DFT results

VAsO₃ (Pnma)
functional: r2SCAN+U
compression modulus: 156 GPa

LiCuAl (P3m1)
functional: DFT (r2SCAN)
compression modulus: 84 GPa